At the r²SCAN+rVV10 level, Mo(CO)₆ adsorbed on a bare Si₀.₅Ge₀.₅(100) slab, p(2×2), dimers buckled (molecular adsorbate, areal density 0.82 nm⁻²) (remark: one random arrangement of the alloy; at best metastable, as a reacted form is lower in r2SCAN+rVV10) shows a shortest nonbonded O···Si distance between adsorbate O and surface Si of 3.21 Å.